Simulation summary

crystal  case  theory  remark  lower-bound log₁₀ uptake-rate ratio, TiN(100)/Al2O3, at 150 °C  upper limit of the base-10 logarithm of the uptake rate on TiN(100) relative to Al2O3 at 150 °C
bare TiN(100) vs. amorphous Al2O3 (7.2 OH nm⁻²)  initial uptake of bis(tert-butylimido)bis(dimethylamido)molybdenum after the inhibitor bis(dimethylamino)dimethylsilane (100 Pa; a full layer wherever it stays), 10 Pa precursor partial pressure  transition-state theory on optB88-vdW//r2SCAN+rVV10 (no better than guessing on published processes)  r2SCAN+rVV10 missed its lab check on sticking probabilities; first steps on ideal surfaces, not a film's selectivity; one patch of a glass that a learned potential made; the limits are for a further step that takes 1 s or no time; the slab has a lower form; this approach missed its lab check on selectivity; uptake on TiN(100) may be too low  -5.8  -2.0